First-principles data

## Zr3ZnO (Cmcm), (110) surface, 12.9 Å film
HSE03 results
calculated band gap: 0.0 eV

## NiBi4 (P4/nbm), (100) surface, 13.0 Å film
HISS+SOC results
calculated band gap: 0.0 eV

## BaZn2InSn, slab model of the (100) surface, slab thickness of about 9 Å, indexed in the ordered cell, In atoms nearest the surface replaced with Ag
DFT-HSE06 results
calculated band gap: 0.0 eV

## SrPt2CuSi2 (P-3m1)
DFT-HSE06 results
calculated band gap: 0.0 eV

## AlB2AsPSb (#8)
r²SCANh results
calculated band gap: 1.1 eV

## HfTaS2Se2 (#12), two-dimensional structure, thickness 1 layer
HISS results
calculated band gap: 0.0 eV

## BaSrCu2Si2, slab model of the (11-20) surface, with a thickness of about 8 Å
HSEsol+SOC results
calculated band gap: 0.0 eV

## La3CoAl3Si2, slab model of the (10-10) surface, slab thickness of about 12 Å, indexed in the ordered cell, La atoms nearest the surface replaced with Sc
DFT-HSE06 results
calculated band gap: 0.0 eV

## TiTa2NbC4 (#119), (100) surface plane, film thickness 4.4 Å
HSE12s results
calculated band gap: 0.0 eV

## Hf2Zr2C3 (#2), (001) surface plane, film thickness 5.6 Å
DFT-PBEsol results
calculated band gap: 0.0 eV

## CaAuSb, (10-10) film, about 8 Å thick
DFT-PBEsol results
remark: doubtful: the gap is so narrow that the bands may be crossed or inverted
calculated band gap: 0.1 eV

## ZrAuIn (#186), (11-20) surface plane, film thickness 9.1 Å
r²SCAN+SOC results
calculated band gap: 0.0 eV

## BaLa2Pt (#166), (11-20) surface plane, film thickness 4.2 Å
r²SCAN+SOC results
calculated band gap: 0.0 eV

## MgAl2Se4 (R-3m), sheet, 1 layer
HSE03+SOC results
calculated band gap: 2.0 eV

## ZrMnPt2 (#119), (100) surface plane, film thickness 5.9 Å
DFT-HSE06 results
calculated band gap: 0.0 eV

## Li4V4Os4SnPb3 (#215)
M08-SO results
calculated band gap: 3.1 eV

## BaBiS2F (#129), (100) surface plane, film thickness 8.4 Å
DFT (LDA) results
calculated band gap: 1.0 eV

## TaPd6Cu5, slab model of the (010) surface, t_film ≈ 12 Å, surface ∥ parent {110}_tet
DFT (LDA) results
calculated band gap: 0.0 eV

## Li2MgSnSe3S (Pc)
PBE0 results
calculated band gap: 3.7 eV

## BaY3Ru (#194), (10-10) surface plane, film thickness 20.2 Å
DFT-r2SCAN results
calculated band gap: 0.0 eV

## Ag8In (I4/mmm), (001) surface, 8.3 Å film
HSEsol results
calculated band gap: 0.0 eV

## HfTaW2C4 (P-1)
BEEF-vdW results
calculated band gap: 0.0 eV

## Ti3CN2 (Cmcm), (110) surface, 8.0 Å film
DFT-HSE06 results
calculated band gap: 0.0 eV

## Na2SiN2 (#12)
HSE12s results
calculated band gap: 1.3 eV